compound; space group; case; theory; magnetic moment per atom [μB/atom]
monoclinic MnBr₂; No. 12; at 1.5 GPa; DFT-LDA; 0.00